First-principles data

- BaNiNpO6 [No. 5], 600 K: r²SCAN+U heat-carrier mean free path (median) 8.0 nm, median group velocity v_g of the heat carriers 2.2 km/s, κ-weighted median phonon relaxation time 3.5 ps